Calculated properties

At the rSCAN level, SnCdRbCsTe4 (I222, #23) (remark: doubtful: it includes the strain energy of another functional's geometry) shows an alloy formation enthalpy from the I-42m parent compounds Rb2CdSnTe4 and Cs2CdSnTe4 of 3.316 meV per atom.